Computed values

transition-state theory on HSE06-D3(BJ)//r²SCAN+rVV10 (no better than guessing on published processes) predicts that the initial uptake of Si3H8 with no inhibitor on Cl-passivated Si(100)-2×1 surface (one Cl per dimer atom) relative to amorphous SiO2 with 4.1 OH groups per nm² (under 10 Pa of precursor) (remark: r2SCAN+rVV10 missed its lab check on sticking probabilities; first steps on ideal surfaces, not a film's selectivity; one patch of a glass that a learned potential made; the slab has a lower form; this approach missed its lab check on selectivity; uptake on Cl-terminated Si is rough) has a log10 of the uptake rate on Cl-terminated Si over that on SiO2 (400 °C) of -3.5, a log10 of the uptake rate on Cl-terminated Si over that on SiO2 (500 °C) of -3.1 and a log10 of the uptake rate on Cl-terminated Si over that on SiO2 (600 °C) of -2.8.